formula & symmetry & functional & E_form [eV atom⁻¹] \\
\hline
Ti2Pt & I4/mmm & HSE06 hybrid DFT & -0.8 \\